Calculated properties

c-boron arsenide, As-site vacancy, net spin 0 μB at charge +1 and 1 μB at charge 0; DFT (r2SCAN) (remark: the same atoms are lower as another defect; such values missed their lab check); PL FWHM (0 K, electron capture, initial charge +1) 0.09 eV; PL FWHM (0 K, hole capture, initial charge 0) 0.10 eV